Computed values

formula  space group  method  volume [Å³/atom]
rhombohedral PbBO$_{3}$  #148  r2SCAN  12.8
cubic IrVGe  #216  r2SCAN  16.2
orthorhombic GaBe$_{2}$PN$_{4}$  #62  r2SCAN  8.7
triclinic TcW$_{7}$Lu$_{15}$PbO$_{48}$  #1  r2SCANh  12.0